crystal & system & method & remark & net Rh growth per cycle at 300 °C [atoms/nm²] \\
\hline
thermal atomic layer deposition of rhodium on Rh(111) from rhodium acetylacetonate (Rh(acac)3) and H2O & doses: 10 Pa for 2 s then 100 Pa for 10 s, with 5 s purges, acac: acetylacetonate & a mean-field microkinetic model on r2SCAN+rVV10//rev-vdW-DF2 (worse than guessing on published processes) & this model missed its lab check; the model has no sink for the precursor's carbon, so any that stays limits growth; the slab's lower magnetic state isn't used; self-limited growth, with solid C favoured & 0.74 \\